We ran DFT (r2SCAN) on I interstitial migration in iridium monosilicide (IrSi) (Pnma) (at rest: I in a Si site, Si expelled, highest 3D-diffusion saddle, I neighbours 4 Ir, 4 Si, host Ir and Si off lattice sites) (remark: rough, from a coarse k-mesh) and found that its relaxation volume is 33.2 Å3.
When the complex formed by Ga on the Si site and S on the C site in 4H-silicon carbide (most favourable atomic arrangement for each defect charge) is calculated with hybrid DFT (HSE06) (remark: not checked against measurements), the relaxation volume of the defect with charge 0 is 14.0 Å3, the slope of the defect formation energy versus biaxial strain in the (001) plane (tensile positive) for charge state 0 is -404 meV/%, the strain derivative of the defect formation energy for uniaxial stress along [100] (tensile strain positive), charge state 0, minimum over defect orientations is -165 meV/% and the maximum ∂E$_{form}$/∂ε over orientations, uniaxial tension along [100] with lateral relaxation, charge state 0 is -149 meV/%.
We ran DFT (r2SCAN) on an interstitial Pt atom in cubic gallium(III) arsenide (most favourable atomic arrangement for each defect charge) and found that its relaxation volume at charge +1, Fermi level at the top of the valence band is 21.0 Å3, its defect relaxation volume in charge state +1 at E$_F$ = E$_{CBM}$ is 38.7 Å3, its lowest (most negative or least positive) strain derivative of the formation energy among defect orientations, (001) biaxial tension, charge state +1, Fermi level at the valence band maximum is -136 meV/%, its maximum dE_f/dε over defect orientations for biaxial tensile strain in the (001) plane, q = +1, E$_F$ at the VBM is -80 meV/%, its rate of change of the formation energy with uniaxial-stress tensile strain along [110], q = +1, Fermi energy at the valence band edge, lowest value over orientations is -80 meV/% and its maximum strain derivative of the defect formation energy over orientations, uniaxial tension along [110], charge state +1, Fermi level at the VBM is -30 meV/%.
When the complex formed by N on the O site and Ta on the Zr site in baddeleyite (zirconium dioxide) (most favourable atomic arrangement for each defect charge) is calculated with hybrid DFT (HSE06) (remark: not checked against measurements), the relaxation volume at charge -1, Fermi level at the top of the valence band is -0.5 Å3 and the defect relaxation volume in charge state -1 at E$_F$ = E$_{CBM}$ is 0.1 Å3.
We ran hybrid DFT (HSE06) on the complex formed by Ca on the Al site and Si on the Al site in wurtzite aluminum nitride (P6$_3$mc) (most favourable atomic arrangement for each defect charge) (remark: not checked against measurements) and found that its relaxation volume at charge +1, Fermi level at the top of the valence band is 8.4 Å3, its defect relaxation volume in charge state +1 at E$_F$ = E$_{CBM}$ is 15.4 Å3, its dE_f/dε_∥ ((001) biaxial strain, tension positive, charge state +1, E$_F$ = E$_{VBM}$) is -106 meV/%, its rate of change of the formation energy with uniaxial-stress tensile strain along [100], q = +1, Fermi energy at the valence band edge, lowest value over orientations is -61 meV/% and its maximum strain derivative of the defect formation energy over orientations, uniaxial tension along [100], charge state +1, Fermi level at the VBM is -25 meV/%.
When the complex formed by C on the O site and Y on the Zr site in HZO (HfZrO$_4$) (Pc) (chemically ordered alloy, most stable configuration at every charge state) is calculated with DD-r2SCAN (remark: not checked against measurements), the relaxation volume at charge -1, Fermi level at the top of the valence band is 10.3 Å3, the defect relaxation volume in charge state -1 at E$_F$ = E$_{CBM}$ is 8.1 Å3, the dE_f/dε_∥ ((001) biaxial strain, tension positive, charge state -1, E$_F$ = E$_{VBM}$) is -89 meV/% and the formation energy strain slope, uniaxial tension ∥ [100], q = -1, E$_F$ − E$_{VBM}$ = 0 is -60 meV/%.
When Cd on Ga's site next to Te on P's site in zinc-blende GaP (F-43m) (in its lowest form at each charge) is calculated with hybrid DFT (HSE06) (remark: not checked against measurements), the relaxation volume of the defect with charge 0 is 23.3 Å3, the slope of the defect formation energy versus biaxial strain in the (001) plane (tensile positive) for charge state 0 is -146 meV/%, the strain derivative of the defect formation energy for uniaxial stress along [110] (tensile strain positive), charge state 0, minimum over defect orientations is -79 meV/% and the maximum ∂E$_{form}$/∂ε over orientations, uniaxial tension along [110] with lateral relaxation, charge state 0 is -63 meV/%.
We ran DFT (r2SCAN) on one excess P atom in titanium disilicide (TiSi$_2$) (Fddd) (on the Si sublattice, displacing the host Si, axes ordered a < b < c) (remark: a host atom left its site as it relaxed; probably only metastable against splitting into two defects) and found that its point-defect relaxation volume from a 192-site supercell calculation is 16.6 Å3, its shortest defect–Si distance is 2.20 Å and its Bader charge on the P point-defect atom is -1.45 e.